Simulation summary

According to r2SCAN meta-GGA, Au3La2Ge (space group Pmm2, orthorhombic) has a states at Fermi level with spin-orbit coupling of 0.49 per eV per atom.

According to r2SCAN meta-GGA, AlIr4Sc2Si3 (space group P-4m2, tetragonal) has a states at Fermi level with spin-orbit coupling of 0.55 per eV per atom and a cohesive energy with spin-orbit coupling of 6.12 eV/atom.